hybrid DFT (HSE06) run on tetragonal Bi2Be2SiO7 [P-42_1m, No. 113] finished: computed smallest valence-to-conduction band separation at the same k-point = 3.50 eV